DFT results

compound & symmetry & theory & DOS at the Fermi level [per eV per atom] \\
\hline
La2NbPt3Si4 & P-4m2 & r2SCAN & 0.37 \\
SbAs2P & Pm & r2SCAN+rVV10 & 0.096 \\
MgZn4Ga & F-43m & r2SCAN & 0.29 \\
YFe2Al2C & P4/mmm & r2SCAN & 0.40 \\
Co2FeAl & P4/mmm & r2SCAN & 0.22 \\
Y2GeSb & Cmcm & r2SCAN+rVV10 & 0.33 \\
Rb12KO7 & R-3 & r2SCAN+rVV10 & 0.50 \\
PdBiSb & P2_1/m & r2SCAN+rVV10 & 0.44 \\
Fe2AuAl3 & P4/mmm & r2SCAN & 0.47 \\
La2ScHfP4 & P2/m & r2SCAN & 0.22 \\
La3Au3Si2 & Cmcm & r2SCAN & 0.49 \\
Sr2Cu4ZnGe3 & P-4m2 & r2SCAN & 0.44 \\